First-principles data

[transition-state theory on r2SCAN+rVV10] hydroxylated α-cristobalite SiO2(101) (single silanols, 4.9 OH/nm²), reaction O-SiH2(NHtBu)* + NH3 → O-SiH(NH2)(NHtBu)* + H2 (co-reactant's ligand exchange; following O-H* + SiH2(NHtBu)2 → O-SiH2(NHtBu)* + tBuNH2; the grafted Si is bonded to one O of the surface), in-plane supercell area of 1.63 nm² (remark: this method missed its lab check on barriers; a higher saddle may lie on the way): log_10 k(300 °C) for barrier crossing by the adsorbed reactant (k in s⁻¹) = -1.4, log_10 k(400 °C) for barrier crossing by the adsorbed reactant (k in s⁻¹) = 0.4
[transition-state theory on HSE06-D3(BJ)//r2SCAN+rVV10] H/Si(110) surface, H-covered everywhere but the reaction site, reaction SiCl4(g) → SiCl3* + Cl* (dissociative adsorption) at two top atoms that face each other across a trough (bare Si and bare Si), A = 1.25 nm² per surface cell (remark: r2SCAN+rVV10 missed its lab check on barriers): base-10 logarithm of the rate constant (s⁻¹) at 800 °C, with the adsorbed state as the initial state = 9.6, base-10 logarithm of the rate constant (s⁻¹) at 1000 °C, with the adsorbed state as the initial state = 10.1
[transition-state theory on RPBE//r2SCAN+rVV10] β-Si3N4(0001) with 6.0 × 10¹⁴ NH2/cm² and 6.0 × 10¹⁴ NH/cm², etch step (*N)ZrF3 + HF(g) + H2O(g) → *NH + H2O(g) + ZrF4(g) (HF breaking the last Zr-N back bond, with H2O as the proton's relay; once the site has reacted with 2 HF; Zr in place of the reacting Si atom; the site also has a dative bond to *NH2), simulation cell of 1.50 nm² (remark: r2SCAN+rVV10 missed its lab check on barriers; a higher saddle may lie on the way): log10 of the forward rate constant (s⁻¹) at 25 °C, starting from the adsorbed reactant = -6.6, log10 of the forward rate constant (s⁻¹) at 250 °C, starting from the adsorbed reactant = 1.5, log10 of the forward rate constant (s⁻¹) at 600 °C, starting from the adsorbed reactant = 5.8
[transition-state theory on ωB97M-V//r2SCAN+rVV10 with a CCSD(T) cluster correction] Ge(100)-(2×1) with one OH and one H per dimer, all OH on the same side of the dimer row, reaction O-H* + SiH2Cl2 → O-SiH2Cl* + HCl (first ligand exchange), A = 1.28 nm² per surface cell (remark: r2SCAN+rVV10 missed its lab check on barriers): base-10 logarithm of the rate constant (s⁻¹) at 300 °C, with the adsorbed state as the initial state = 11.0, base-10 logarithm of the rate constant (s⁻¹) at 400 °C, with the adsorbed state as the initial state = 11.3
[transition-state theory on RPBE//r2SCAN+rVV10] otherwise H-saturated 3C-SiC(001)-2×1 slab, reaction PH2* → PH* + H* (decomposition of an adsorbed fragment; the group's H moves to a surface Si atom that is bonded to its site) at the two atoms of one dimer (Si-PH2 and bare Si), A = 1.52 nm² per surface cell (remark: r2SCAN+rVV10 missed its lab check on barriers; the reference surface relaxed to a lower form): log10 of the rate constant in s⁻¹ at 1100 °C = 9.7, log10 of the rate constant in s⁻¹ at 1350 °C = 10.2, log10 of the rate constant in s⁻¹ at 1600 °C = 10.6
[transition-state theory on HSE06-D3(BJ)//r2SCAN+rVV10] bare Cu2O(111), reaction InMe3 → InMe2* + Me* (dissociative adsorption), in-plane supercell area of 1.24 nm² (remark: r2SCAN+rVV10 missed its lab check on barriers; a lower path may exist; a more strongly bound state lies off this path; the gas binds more strongly elsewhere, from where a barrier would be higher; the reference surface relaxed to a lower form; the surface rearranged as it relaxed): log_10 k(100 °C) for barrier crossing by the adsorbed reactant (k in s⁻¹) = 10.0, log_10 k(200 °C) for barrier crossing by the adsorbed reactant (k in s⁻¹) = 10.5, log_10 k(300 °C) for barrier crossing by the adsorbed reactant (k in s⁻¹) = 10.8, log_10 k(400 °C) for barrier crossing by the adsorbed reactant (k in s⁻¹) = 11.1
[transition-state theory on rev-vdW-DF2//r2SCAN+rVV10] (10-10) surface of LaCl3, ligand transfer Cl* + Sn(acac)2 → acac* + SnCl(acac), which hands acac to a top La atom (originally bonded to 8 Cl), surface area of 1.96 nm² per cell (remark: r2SCAN+rVV10 missed its lab check on barriers; the products lie above the transition state): log10 of the rate coefficient in s⁻¹ for crossing the activation barrier from an intermediate, 150 °C = 9.4, log10 of the rate coefficient in s⁻¹ for crossing the activation barrier from an intermediate, 250 °C = 10.0, log10 of the rate coefficient in s⁻¹ for crossing the activation barrier from an intermediate, 350 °C = 10.4
[transition-state theory on r2SCAN+rVV10] (001) surface of monoclinic HfO2, hydroxylated with 7.6 bridging OH per nm², reaction O-H* + O-SiH(NMe2)2* → (O)2SiH(NMe2)* + HNMe2 (later ligand exchange; following O-H* + SiH(NMe2)3 → O-SiH(NMe2)2* + HNMe2; the grafted Si is bonded to one O of the surface), in-plane supercell area of 1.06 nm² (remark: this method missed its lab check on barriers; a higher saddle may lie on the way; a lower path may exist; the products lie above the transition state): log₁₀(k/s⁻¹) for barrier crossing at 100 °C = 0.8, log₁₀(k/s⁻¹) for barrier crossing at 200 °C = 3.3, log₁₀(k/s⁻¹) for barrier crossing at 300 °C = 4.9, log₁₀(k/s⁻¹) for barrier crossing at 400 °C = 6.0
[transition-state theory on r2SCAN+rVV10] bare Si0.5Ge0.5(001)-2×1 surface, epitaxially strained to silicon (−2.0%), reaction SiH3CH3(g) → SiH2CH3* + H* (dissociative adsorption; SiH2CH3 goes to the Ge atom and H to the Si atom) at the two atoms of one dimer (bare Si and bare Ge), A = 2.36 nm² per surface cell (remark: this method missed its lab check on barriers; one random arrangement of the alloy): base-10 logarithm of the rate constant (s⁻¹) at 800 °C, with the adsorbed state as the initial state = 10.7, base-10 logarithm of the rate constant (s⁻¹) at 1000 °C, with the adsorbed state as the initial state = 11.1
[transition-state theory on r2SCAN+rVV10] TiN(111) with a full monolayer of NH in the next-layer N positions, reaction N-TiI3* + NH3 → N-TiI2(NH2)* + HI (co-reactant's ligand exchange; following N-H* + TiI4 → N-TiI3* + HI; the grafted Ti is bonded to one N and two NH of the surface), A = 0.93 nm² per surface cell (remark: this method missed its lab check on barriers; a higher saddle may lie on the way; the products lie above the transition state; the reference surface isn't in its lowest form): base-10 logarithm of the rate constant (s⁻¹) at 300 °C, with the adsorbed state as the initial state = -2.1, base-10 logarithm of the rate constant (s⁻¹) at 400 °C, with the adsorbed state as the initial state = 0.0
[transition-state theory on HSE06-D3(BJ)//r2SCAN+rVV10] (0001) surface of α-Al2O3, hydroxylated with 15.3 bridging OH per nm², reaction O-H* + InEt3 → O-InEt2* + C2H6 (first ligand exchange), in-plane supercell area of 1.37 nm² (remark: r2SCAN+rVV10 missed its lab check on barriers): log_10 k(100 °C) for barrier crossing by the adsorbed reactant (k in s⁻¹) = -1.2, log_10 k(200 °C) for barrier crossing by the adsorbed reactant (k in s⁻¹) = 1.8, log_10 k(300 °C) for barrier crossing by the adsorbed reactant (k in s⁻¹) = 3.7, log_10 k(400 °C) for barrier crossing by the adsorbed reactant (k in s⁻¹) = 5.0
[transition-state theory on r2SCAN+rVV10] clean InN(0001)-2×2 with In adatoms, reaction N2H4(g) → NH2* + NH2* (dissociative adsorption; NH2 goes to the In rest atom and NH2 to the In adatom) at an adatom and the nearest rest atom (bare In and bare In), 1.30 nm² cell (remark: this method missed its lab check on barriers; a structure isn't fully relaxed): base-10 logarithm of the rate constant (s⁻¹) at 400 °C, with the adsorbed state as the initial state = 6.4, base-10 logarithm of the rate constant (s⁻¹) at 550 °C, with the adsorbed state as the initial state = 7.8, base-10 logarithm of the rate constant (s⁻¹) at 700 °C, with the adsorbed state as the initial state = 8.8
[transition-state theory on rev-vdW-DF2//r2SCAN+rVV10] (-111) surface of monoclinic ZrO2, hydroxylated with 4.5 bridging OH per nm², reaction O-H* + Zr(MeCp)2Me(OMe) → O-Zr(MeCp)2(OMe)* + CH4 (first ligand exchange), in-plane supercell area of 1.33 nm² (remark: r2SCAN+rVV10 missed its lab check on barriers): log_10 k(100 °C) for barrier crossing by the adsorbed reactant (k in s⁻¹) = 7.0, log_10 k(200 °C) for barrier crossing by the adsorbed reactant (k in s⁻¹) = 8.3, log_10 k(300 °C) for barrier crossing by the adsorbed reactant (k in s⁻¹) = 9.2, log_10 k(400 °C) for barrier crossing by the adsorbed reactant (k in s⁻¹) = 9.8
[transition-state theory on rev-vdW-DF2//r2SCAN+rVV10] otherwise bare GaSb(110), reaction CH3* + H* → CH4(g) (recombinative desorption) at two bonded surface atoms (Ga-CH3 and Sb-H), A = 1.58 nm² per surface cell (remark: r2SCAN+rVV10 missed its lab check on barriers): log10 of the rate constant in s⁻¹ at 400 °C = 3.7, log10 of the rate constant in s⁻¹ at 550 °C = 5.4, log10 of the rate constant in s⁻¹ at 700 °C = 6.6
[transition-state theory on r2SCAN+rVV10] otherwise bare InP(110), reaction C2H5* + H* → C2H6(g) (recombinative desorption) at two top atoms that face each other across a trough (In-C2H5 and P-H), A = 1.47 nm² per surface cell (remark: this method missed its lab check on barriers): log10 of the rate constant in s⁻¹ at 400 °C = 5.7, log10 of the rate constant in s⁻¹ at 550 °C = 7.0, log10 of the rate constant in s⁻¹ at 700 °C = 7.9
[transition-state theory on ωB97M-V//r2SCAN+rVV10] otherwise adsorbate-free β2(2×4) GaAs(001), reaction SiH3* → SiH2* + H* (decomposition of an adsorbed fragment; the group's H moves to a surface As atom that is three or more bonds from its site, and its Si atom bonds to a surface Ga atom that is two bonds from its site) at a threefold atom at the trench's edge and the dimer atom that it bears (Ga-SiH3 and As-H), A = 2.55 nm² per surface cell (remark: r2SCAN+rVV10 missed its lab check on barriers): log10 of the rate constant in s⁻¹ at 400 °C = -4.0, log10 of the rate constant in s⁻¹ at 550 °C = -1.0, log10 of the rate constant in s⁻¹ at 700 °C = 1.0